DFT results

Within DD-RSH-CAM, S on C's site in B4C [Cm] (on the 2a site with 6 B neighbours at a mean 1.74 Å) is found to have a nearest-neighbour distance d_NN of S (neighbour: B), charge +2 of 1.84 Å, a S dopant offset from the lattice site at q = +2 of 0.09 Å, a nearest-neighbour distance d_NN of S (neighbour: B), charge 0 of 1.79 Å, a S dopant offset from the lattice site at q = 0 of 0.63 Å, a nearest-neighbour distance d_NN of S (neighbour: B), charge -1 of 1.78 Å and a S dopant offset from the lattice site at q = -1 of 0.75 Å.
Within collision theory for hard spheres 5 Å across, the gas-phase abstraction SiH4 + OH → SiH3 + H2O (remark: not checked against measurements; no saddle was found, and the real rate may be far lower) is found to have a log10 of the upper-bound bimolecular rate constant in cm³/(molecule·s) at 100 °C (high-pressure limit) of -9.2, a log10 of the upper-bound bimolecular rate constant in cm³/(molecule·s) at 200 °C (high-pressure limit) of -9.1, a log10 of the upper-bound bimolecular rate constant in cm³/(molecule·s) at 300 °C (high-pressure limit) of -9.1 and a log10 of the upper-bound bimolecular rate constant in cm³/(molecule·s) at 400 °C (high-pressure limit) of -9.1.
Within B2GP-PLYP-D3(BJ)//ωB97X-D3(BJ), the gas-phase dissociative ionization e⁻ + FeH(CO) → FeH + CO⁺ + 2 e⁻ (remark: not checked against measurements; spin-contaminated) is found to have a 0 K thermochemical threshold energy of 15.97 eV.
Within HISS + one-dimensional multiphonon theory with HSE06 coupling, hydrogen in an interstitial position adjacent to substitutional fluorine on the oxygen site in m-HfO2 (at the O site with 3 Hf neighbors (average distance 2.08 Å), spin moment 1 μB in the +1 charge state and 0 μB in the 0 charge state, with the 0 charge state in a metastable structure) (remark: one charge is never the lowest (negative U); a lower electronic state was found; near or past the s-wave limit, so it only shows fast capture; such values missed their lab check badly, and real capture can be far faster) is found to have a direct nonradiative multiphonon electron capture cross section at room temperature, initial charge state +1 of 2.9e-13 cm².
the gas-phase reaction CH3Br → CH3 + Br was studied in a collision-limit estimate on PBE0-D3(BJ) with Lindemann falloff (remark: not checked against measurements), where its log₁₀ k_ub (s⁻¹), upper bound at T = 300 °C and p(N2) = 100 Pa equals -13.9.
the gas-phase insertion reaction of SiH2 with Si2H6 giving Si3H8 was studied in ωB97X-D3(BJ), where its entropy of reaction at 298 K and 1 bar equals -139.1 J/(mol K) and its zero-point vibrational energy contribution to the heat of reaction equals 15.1 kJ mol⁻¹.
Within HSE06, interstitial oxygen adjacent to substitutional zirconium on the silicon site in α-quartz SiO2 (charge +2, spin 1, about C1 symmetry, nucleus: O with 1 O at 1.22 Å and 1 Si at 1.91 Å, 1.22 Å from the atom with the most spin) is found to have a ¹⁷O principal hyperfine coupling constant (smallest in magnitude) of 22.3 MHz, a ¹⁷O HFC principal value A_ii (second largest in magnitude) of -62.5 MHz, a ¹⁷O HFC principal value A_ii (greatest in magnitude) of -94.7 MHz and a core-polarisation term of the isotropic ¹⁷O HFCC of 53.6 MHz.
An O atom (bonded to 1 In and 2 Ga at 1.84 to 2.06 Å) in amorphous 3:1:1 indium-gallium-zinc oxide (defect-free, melt-quenched sample 4) was studied in LAK on r2SCAN geometries (remark: such values missed their lab check; a learned potential made the glass), where its ¹⁷O quadrupole coupling C_Q (eQV_zz/h) equals 5.66 MHz.
Within r2SCAN+rVV10//rev-vdW-DF2, MoF3 adsorbed on Si-terminated Mo5Si3(110) (remark: the same calculation in rev-vdW-DF2 missed its lab check) is found to have a chemisorption or physisorption energy (negative if bound) of -3.35 eV and a formation energy with Mo(s), HF(g) and H2(g) as reference states of -2.21 eV.
a free-standing ZrO2 slab (parent phase: monoclinic P21/c, orientation: (-111), cation layers: 6) (2×1 surface cell, no adsorbates) was studied in PBEsol on r2SCAN+rVV10 geometries (remark: not checked against measurements), where its surface energy per unit area (mean of both faces) equals 1.08 J/m^2, its relative energy ΔE referenced to monoclinic P21/c bulk equals 249.7 meV per cation and its magnitude of the vacuum-level offset between the two faces equals 0.00 eV.
Within B2GP-PLYP-D3(BJ)//ωB97X-D3(BJ), the gas-phase dissociative electron attachment e⁻ + OEt → C2H5 + O⁻ (parent molecule: ethoxyl radical) (remark: not checked against measurements; a structure keeps a stray imaginary mode) is found to have a 0 K thermochemical threshold energy of 2.46 eV.
Randomly distributed Ni_Al substitutional defects in NiAl [Pm-3m] (concentration 6% on the aluminum sublattice, 2.8 per 100 sites overall) was studied in GGA-PBEsol, where its root-mean-square displacement of atoms from their ideal lattice positions equals 0.04 Å and its largest principal strain against the perfect crystal at equal volume (in any cell, uncertain by up to 2 points) equals 0.4 %.
An O atom (neighbours Zn at 1.96 Å (which has 4 O), Zn at 1.97 Å (4 O), Zn at 2.08 Å (4 O), Zn at 2.18 Å (3 O); 2.72 Å from the defect) at an O vacancy (charge 0; the missing O was bonded to 4 Zn; nearest metals Zn at 1.4 Å, Zn at 1.7 Å, Zn at 2.1 Å, Zn at 2.5 Å and Zn at 3.6 Å) in amorphous In-Zn oxide (In:Zn = 1:5) was studied in r2SCAN ΔSCF (remark: not checked against measurements; a learned potential made the glass), where its oxygen 1s core-level binding energy minus its mean value in the film without defects equals -0.07 eV.
A C atom (bonded to H, 2 C and Os; one of 10 alike) of gaseous bis(cyclopentadienyl)osmium (OsCp2) (free gas-phase molecule) was studied in PBEsol ΔSCF on r2SCAN+rVV10 geometries (remark: its lab check passed, but lacked some of these elements), where its vacuum-referenced C 1s core-level binding energy calibrated against one experimental peak equals 290.29 eV and its ΔBE(C 1s) vs. gas-phase CH4 (reference C bonded to 4 H) equals -0.55 eV.
Within r2SCAN+rVV10, a free-standing Hf0.5Zr0.5O2 slab (parent phase: antipolar orthorhombic Pbca, orientation: (100), cation layers: 6) (indices defined for lattice constants 10.0, 5.2, 5.1 Å, hafnium and zirconium occupying alternate planes, double-sided adsorption with 4 H2O per side in a 27 Å² cell) (remark: not checked against measurements) is found to have an avg. cation Bader charge, cation layer no. 1 from surface, avg. of both faces of 2.68 e, an avg. cation Bader charge, cation layer no. 2 from surface, avg. of both faces of 2.67 e and an avg. cation Bader charge, cation layer no. 3 from surface, avg. of both faces of 2.67 e.
Interstitial Al in Al2Sc [Fd-3m] was studied in PBEsol + dilute-defect thermodynamics (remark: not checked against measurements; a host atom left its site as it relaxed), where its effective energy of formation of the defect at low temperature, stoichiometric crystal equals 3.58 eV.
Within ωB97M-V//ωB97X-D3(BJ), gaseous Ga(NMe3) (name: (trimethylamine)gallium) is found to have a positive-ion energy change on relaxing from the neutral's geometry of -0.07 eV.
Within HSE06, Re_Mo in free-standing monolayer 2H-MoSe2 is found to have a stable charge state at midgap Fermi level of 1 e, a highest accessible stable charge state q of 1 e and a lowest stable charge state of 0.00 e.
Within r2SCAN+rVV10, the reaction Mg (adatom) + In (top layer) → Mg (top layer) + In (adatom) (an adatom's exchange into the top layer) on clean InN(10-10) (1.61 nm² cell) is found to have a zero-point vibrational energy correction to the barrier height of -0.03 eV and a zero-point vibrational energy (ZPVE) correction to the reaction energy of 0.02 eV.
Within ωB97M-V//ωB97X-D3(BJ), gaseous SnMe(NH2)2 (name: diamido(methyl)tin) is found to have a positive-ion energy change on relaxing from the neutral's geometry of -1.00 eV and an energy of the optimised anion relative to the vertically formed anion of -0.64 eV.
Within r²SCAN, an O atom (bonded to 2 In and 2 Ga; 2.94 Å from the defect) at an O vacancy holding two H (charge +2; as one H on metal and a hydroxyl; the missing O was bonded to 1 In, 1 Ga and 2 Zn; nearest metals Zn at 1.8 Å, Zn at 2.0 Å, Ga at 2.2 Å, In at 2.9 Å and Zn at 3.3 Å) in amorphous 2:1:2 indium-gallium-zinc oxide (remark: such values missed their lab check; a learned potential made the glass; the sign means little, as η is near 1) is found to have a ¹⁷O quadrupole coupling C_Q (eQV_zz/h) of -1.22 MHz and a quadrupolar asymmetry parameter η_Q of 0.93.
The etch step CH3Cl(g) → CH3 (on 1 O) + Cl (on 1 Ti) (CH3Cl breaking its C-Cl bond) on adsorbate-free anatase TiO2(101) (1.16 nm² supercell) was studied in rev-vdW-DF2//r2SCAN+rVV10 (remark: not checked against measurements), where its activation barrier relative to the adsorbed state equals 1.51 eV, its energy of the TS referenced to the separated reactants equals 1.00 eV, its activation barrier in the reverse direction equals 1.65 eV and its overall barrier height, max(E_j − E_i) for state j after state i equals 1.51 eV.
Substitutional phosphorus on the nitrogen site adjacent to substitutional arsenic on the nitrogen site in hexagonal GaN (charge +2, atom: P with 4 Ga at 2.26 to 2.48 Å and 1 As at 2.46 Å, part of the defect) was studied in r2SCAN ΔSCF (remark: such values missed their lab check, which had only other elements), where its P 2p BE shift due to initial-state effects, relative to the P-on-Ga defect at q = +2 equals -3.32 eV.
Within ωB97M-V without VV10//ωB97X-D3(BJ), gaseous GaMe(Me-amd) (name: (N,N'-dimethylacetamidinato)(methyl)gallium) (remark: not checked against measurements) is found to have a static isotropic electronic polarizability α_iso of 17.6 Å3.